Formula; Case; Method; Remark; Distance from Al to its nearest bonded O neighbour [Å]; Length of the longest aluminum–oxygen bond [Å]
pristine (0001) facet of α-phase Al2O3; "surface Al atom (bonded to 6 O; 0.7 Å below the adsorbate-free surface's top heavy atom) beside the adsorbed product of the step Hf(NEtMe)4 → Hf(NEtMe)3* + NEtMe*, coverage 0.73 per nm²"; r2SCAN+rVV10; the product may have lower forms; 1.73; 2.24